[HSE06] O4TaTi (P-4m2), at 16 gigapascals: magnetic moment per atom = 0.17 μ_B/atom
[r²SCAN+rVV10] Cr2GeS6Si (R3) (remark: not the ground state): magnetic moment per atom = 0.60 μ_B/atom
[LDA] O4TiV (Cmmm), +3% biaxial strain parallel to (001), zero out-of-plane strain: magnetic moment per atom = 0.16 μ_B/atom
[r²SCAN] Cr3MoO8 (Cmmm), at 1.5 gigapascals: magnetic moment per atom = 0.67 μ_B/atom
[PBE+U] Sr2CoMnO5 (Ima2): magnetic moment per atom = 0.01 μ_B/atom
[PBE+U] Ni2O6SbSc (R3): magnetic moment per atom = 0.00 μ_B/atom
[r²SCAN] Ba2IrO6Sr (Fm-3m), uniaxial strain ∥ [001]: -3%, transverse dimensions constant (remark: not the ground state): magnetic moment per atom = 0.30 μ_B/atom
[PBEsol] Ni2MnIn (Fm-3m): magnetic moment per atom = 1.07 μ_B/atom; vs experiment: saturation moment per atom = 1.11 μB (L2_1)